Simulation summary

Q: What does r²SCAN+rVV10 give for La6Sn2ON (space group Fm-3m)?
A: The bare intraband plasma frequency ħω_p is 4.30 eV, the lowest plasmon energy ħω_pl is 7.15 eV, the percentage of solar radiation absorbed by an opaque slab is 48 %, the VLT (10 nm film) is 32 % and the avg. Im ε_inter for λ from 800 to 2500 nm is 18.

Q: What does r2SCAN meta-GGA give for Y4Rh2Pd (space group R-3m)?
A: The mean Bader charge on yttrium atoms is 1.53 e, the mean Bader charge on rhodium atoms is -2.31 e and the mean Bader charge on palladium atoms is -1.51 e.